alpha-O$_{4}$Sr$_{2}$V in I4/mmm, (0 0 1) face, 18.8 Å thin film
functional: r²SCAN+rVV10
remark: doubtful: it includes the strain energy of another functional's geometry
surface energy: 0.89 J m⁻²

anti-NiAs-type niobium nitride, (10-10) face, 5.1 Å thin film
functional: r2SCAN
remark: doubtful: it includes the strain energy of another functional's geometry
surface energy: 2.30 J m⁻²

In2GaP2As in Imm2, (100) surface, 8.3 Å film
functional: LDA
remark: doubtful: it includes the strain energy of another functional's geometry
surface energy: 0.79 J m⁻²

Sn2SeTe in R-3m, (11-20) surface, 8.6 Å film
functional: PBEsol
surface energy: 0.33 J m⁻²

trigonal CGe$_{2}$Si in P3m1, (11-20) face, 7.2 Å thin film
functional: PBEsol
remark: doubtful: it includes the strain energy of another functional's geometry
surface energy: 0.76 J m⁻²

alpha-GeTe in R3m, (11-20) surface, 8.4 Å film
functional: PET-MAD-S 1.6 (machine-learned potential)
surface energy: 0.27 J m⁻²

bcc tungsten, (1 1 0) face, 13.5 Å thin film
functional: PET-MAD-S 1.6 (machine-learned potential)
surface energy: 3.51 J m⁻²
lab value: W (Im-3m): mean surface energy 2.9 J/m² (crystal-vapour)

gamma-molybdenum monocarbide, (11-20) face, 7.2 Å thin film
functional: r2SCAN
remark: doubtful: it includes the strain energy of another functional's geometry
surface energy: 3.55 J m⁻²